Simulation summary

Compound; Case; Method; Remark; Decades of uptake selectivity, Cu(111) over hydroxylated Si3N4, at 150 °C; Decades of uptake selectivity, Cu(111) over hydroxylated Si3N4, at 250 °C; Decades of uptake selectivity, Cu(111) over hydroxylated Si3N4, at 350 °C
bare Cu(111) vs. β-Si3N4(0001) (6.0 nm⁻² OH, 6.0 nm⁻² NH); initial uptake of HfI4 with no inhibitor, precursor pressure of 10 Pa; transition-state theory on rev-vdW-DF2//r2SCAN+rVV10 (no better than guessing on published processes); "this method missed its lab check on sticking probabilities; first steps on ideal surfaces, not a film's selectivity; the slab has a lower form; this approach missed its lab check on selectivity; uptake on Cu(111) may be too high; uptake on hydroxylated Si3N4 may be too low"; 7.2; 6.8; 5.5